Simulation summary

With HSE06+D3, we obtain for tetragonal TcLiO2F4 (P-42_1m) a computed band gap of 4.41 eV.
With r2SCAN meta-GGA, we obtain for Ni2TiSn (Fm-3m) an average vacancy-set energy of 0.54 eV.
Calculations on monoclinic gallium aluminum oxide (GaAl3O6) (Cm) with r2SCAN meta-GGA yield a volumetric mass density of 4.26 g/cm³, an energy above the convex hull of competing phases of 19 meV/atom and a cohesive energy per atom of 6.04 eV per atom.
With HSE06 hybrid DFT, we obtain for La3CuGeS7 (P63) a computed band gap of 2.70 eV. As measured, it has a band gap of 2.57 eV (hexagonal, approximate).
Calculations on H2N–Si(NH)–CH2–Si–OH dimers at +0.5% strain with GGA-PBE yield a strain and steric energy of 1.09 eV per dimer and an ionization energy of 3.25 eV.
With r2SCAN+rVV10, we obtain for orthorhombic SbO5As (P2_12_12_1) a magnetic moment of 0.00 μ_B/atom.
Calculations on hexagonal AuRh6Ge3As (P-6m2) with r2SCAN meta-GGA yield a V/N of 15.0 Å^3/atom.
Calculations on tetragonal lanthanum cobalt boride (LaCo2B2) (I4/mmm) with r2SCAN meta-GGA yield a V/N of 13.2 Å^3/atom.
Calculations on cubic BaAuGa intermetallic (P2_13) with r2SCAN meta-GGA yield a V/N of 28.2 Å^3/atom.
With r2SCAN+rVV10, we obtain for PbBi2Nb2O9 (I4/mmm) a volumetric mass density of 8.49 g/cm³, an energy above the convex hull of competing phases of 23 meV/atom and a cohesive energy per atom of 5.58 eV per atom.
With r2SCAN+rVV10, we obtain for rhombohedral Na4TeI2 (R-3m) a volumetric mass density of 3.09 g/cm³ and a cohesive energy per atom of 2.66 eV per atom.
Calculations on tetragonal silver copper aluminum telluride (AgCuAl2Te4) (I-42m) with HSE06+D3 yield a V/N of 27.7 Å^3/atom.
With HSE06 hybrid DFT, we obtain for tetragonal cesium cadmium tin oxide (Cs2CdSnO4) (I-4) a computed band gap of 3.38 eV.
Calculations on ScInO3 (R3c) with HSE06 hybrid DFT yield a computed E_g (direct) of 4.44 eV.
With r2SCAN meta-GGA, we obtain for BaZrF6 (R-3) a magnetic moment of 0.00 μ_B/atom.
Calculations on monoclinic sodium copper sulfide (Na2Cu4S3) (C2/m) with r2SCAN meta-GGA yield a volumetric mass density of 4.48 g/cm³, an energy above the convex hull of competing phases of 19 meV/atom and a cohesive energy per atom of 3.58 eV per atom. When it is measured, the density is 4.45 g/cm³ (Ag4K2S3 type, single crystal, directly measured density).